WCrN2 (space group #164) was studied in DFT-PBE, where its near-Fermi-level density of states (DOS, window half-width ≈ 0.2 eV) equals 0.685 states/eV per atom, its mean Fermi speed equals 4.387 10⁵ m/s, its spin polarization near the Fermi level equals 2.37 % and its largest single-site spin moment (m_max) equals 0.093 μB.

Within DFT-PBEsol, NiAl (space group C2/m) (+2% biaxial strain in the (010) plane, other dimensions held) is found to have a near-Fermi-level density of states (DOS, window half-width ≈ 0.2 eV) of 0.536 states/eV per atom, a strain-induced change in total energy of 10.12 meV/atom and a mean in-plane stress σ_∥ (positive = tensile) of 6.455 GPa.

Within DFT-r2SCAN, TaWCSi (space group #160) (-2% (0001) biaxial strain) is found to have a near-Fermi-level density of states (DOS, window half-width ≈ 0.2 eV) of 0.710 states/eV per atom and a mean Fermi speed of 4.366 10⁵ m/s.

Within WC, TiRu2NiSi4 (space group Pm) (remark: doubtful: the average over energy may be far from the value at the Fermi level itself, and can even change the other way) is found to have a near-Fermi-level density of states (DOS, window half-width ≈ 0.2 eV) of 0.470 states/eV per atom.